A Ga substitutional on Fe in L10 FePt (1/16 substitution) was studied in DFT (PBEsol), where its DOS within ~0.4 eV of EF equals 0.748 states/eV per atom, its spin polarization near the Fermi level equals -35.51 % and its maximum spin magnetic moment on a single atom equals 2.960 μB.
Within mBEEF, SrLa3MgIn3 [R3m, #160] (remark: doubtful: it includes the strain energy of another functional's geometry) is found to have an enthalpy of formation of -0.5 eV per atom.
La2Pd2ZnSn [Pmc2_1, #26] was studied in HSE06 hybrid DFT, where its computed VBM–CBM gap equals 0.0 eV.
Within r²SCAN+rVV10, the (111) surface of fluorite-type AuGa2 (14.0 Å thin film) (remark: doubtful) is found to have a work function φ of 4.4 eV.
Within HSE12s, a sheet of Ga2Se5 [C2/m] (2 layers) is found to have a computed VBM–CBM gap of 2.2 eV.
Sc3VO6 [R-3] was studied in OFR2, where its computed largest spacing between adjacent energy levels near the Fermi level equals 2.438 eV and its computed HOMO-LUMO gap equals 0.491 eV.
Li3AgCd2Ge2Se6Te2 [P1, #1] was studied in PET-OMat-S (machine-learned potential), where its Voigt–Reuss–Hill shear modulus equals 14.13 GPa, its Young's modulus (Voigt–Reuss–Hill average) equals 37.02 GPa, its highest phonon frequency at q = 0 for the cell used in the calculation equals 357.5 cm^-1, its ΔE_mix vs. Cm Li2CdGeSe3Te and Cm Ag2CdGeSe3Te equals 0.221 meV per atom, its Poisson's ratio (Voigt–Reuss–Hill average) equals 0.310 and its polycrystalline longitudinal elastic wave velocity vl equals 3.313 km/s.
K2CdSnS4 [I-42m, #121] was studied in r²SCAN+D3(BJ), where its electron band mass equals 0.35 m_e.
The (10-10) surface of Cs2BiF6 [P-3m1, #164] (16.8 Å thin film) was studied in DFT (PBEsol), where its work function φ equals 5.2 eV.
Within HSE06 hybrid DFT, neutral antisite In on the Cu sublattice (site 3 of 3) in MgCu9In2 [C2/m, #12] (pure-element reservoirs, 36-atom supercell) (remark: doubtful: it includes the strain energy of another functional's geometry) is found to have a formation energy of 0.4 eV.
The (110) surface of Rh4CoGa5 [P4/mmm, #123] (8.4 Å thin film) was studied in DFT (PBEsol), where its DOS within ~0.2 eV of EF equals 0.514 states/eV per atom, its spin polarization near the Fermi level equals -10.89 % and its maximum spin magnetic moment on a single atom equals 0.197 μB.
Within DFT (PBEsol), a thin film exposing the (110) face of NbWMo (t_film ≈ 8 Å, surface ∥ parent {10-10}_hex, Ta replacing the outermost W) is found to have a work function φ of 3.9 eV.
A (100) film of RhPd4Ni4 (about 8 Å thick (on the ordered crystal's own axes), with Pt for the outermost Ni) was studied in r2SCAN meta-GGA, where its magnetization M equals 0.7 μB/atom.
Within PBEsol+DMFT, a neutral vacancy on the Ga sublattice in Co2GaGe [Fm-3m, #225] (simulation box of 32 atoms) is found to have a largest persistent d-electron local moment in the paramagnet of 0.341 μB and a largest instantaneous d-shell moment m_inst of 1.386 μB.
The (110) surface of MnCoO4 [Imma, #74] (6.0 Å thin film) was studied in r2SCAN meta-GGA, where its ionisation energy equals 6.7 eV.
The (001) surface of Sb4Se3Te3 [Immm] (10.8 Å film) was studied in BLYP (remark: doubtful), where its DOS within ~0.2 eV of EF equals 0.428 states/eV per atom.
Within r²SCAN+SOC, a Ge substitutional on In (11-fold site) in SrAg6In4 [P3, #143] (1/12 substitution) (remark: doubtful: it includes the strain energy of another functional's geometry) is found to have a ΔE_sub of 0.5 eV.
The (010) surface of CsCuAs [C2/m, #12] (4.1 Å thin film) was studied in HSE06 hybrid DFT (remark: doubtful: this k-mesh is coarse for a metal), where its ionisation energy equals 3.1 eV.
Within optB88-vdW, neutral antisite Te on the Pd sublattice in kotulskite (PdTe) [P6_3/mmc, #194] (Te-rich environment, 32 atoms per supercell) (remark: doubtful: it includes the strain energy of another functional's geometry) is found to have a formation energy of 1.9 eV.
The (11-20) surface of PbCdSnS3 [P3m1] (6.0 Å film) was studied in DFT (PBEsol), where its surface energy γ equals 0.5 J m⁻².
Ru substituting for Si in orthorhombic SiS2 [Ibam] (1 in 16) was studied in PET-OMat-S (machine-learned potential) (remark: doubtful: it includes the strain energy of another functional's geometry), where its ΔE_sub equals 3.0 eV.
ordered Hf0.5Zr0.5As0.5P0.5 [R3m, #160] was studied in r²SCAN+rVV10, where its DOS within ~0.2 eV of EF equals 0.137 states/eV per atom.
The (100) surface of ordered Cd0.8Zn0.2Te [I-4, #82] (5.1 Å thin film) was studied in N12-SX, where its ionisation energy equals 5.6 eV.
Within r²SCAN+rVV10, MnS6F2 [C2/m, #12] (remark: not the ground state) is found to have an electron band mass of 0.89 m_e.